According to PBEsol+DMFT, Nb2NiS4Se2 (C2/m) (+1.2% shear strain between [001] and [010]) has a largest lasting magnetic moment of any d shell in the paramagnetic regime of 0.073 μ_B, a maximum short-time (τ = 0) d-shell moment of 1.655 μ_B and an effective mass enhancement of 1.088.
At the PBEsol+DMFT level, FeCuC5N6O (I4mm) (-0.8% biaxial strain in the (110) plane) shows a largest lasting magnetic moment of any d shell in the paramagnetic regime of 0.733 μ_B and a maximum short-time (τ = 0) d-shell moment of 1.528 μ_B.